1. amorphous InGaZnO4 of low density (4.75 g/cm³), O atom (bonded to 3 In; 3.38 Å from the defect) at an O vacancy holding one H (charge +1; as H on metal; the missing O was bonded to 2 In and 1 Ga; nearest metals Ga at 1.8 Å, In at 2.3 Å, In at 2.4 Å, Ga at 3.3 Å and Zn at 3.4 Å): LAK on r2SCAN geometries (remark: such values missed their lab check; a learned potential made the glass) NQCC C_Q for ¹⁷O 5.25 MHz